We ran r2SCAN on InTi4Se8 (space group F-43m) and found that its mean Bader basin volume (In) is 20.7 Å³, its mean Bader basin volume (Ti) is 10.3 Å³ and its mean Bader basin volume (Se) is 30.2 Å³.
We ran r2SCAN+rVV10 shifted to the HSE06 gap on SrMgSn2Se4 (space group P2/m) and found that its refractive index at long wavelengths is 3.17, its electronic permittivity is 10.0, its refractive index at 589 nm is 3.68, its birefringence at long wavelengths is 0.058, its birefringence at 589 nm is 0.227 and its onset of direct absorption at 1 per μm is 1.45 eV.
When TaSe2 (phase not stated) is measured, the bulk modulus is 44 GPa. We ran r2SCAN+rVV10 on 4Hc-TaSe2 and found that its log moment slope with log volume is 0.66 and its hydrostatic bulk modulus is 35.5 GPa.
When Na2CuZnF6 (space group P2_1/c) is calculated with r2SCAN, the site moments (Cu) is 0.78 μB.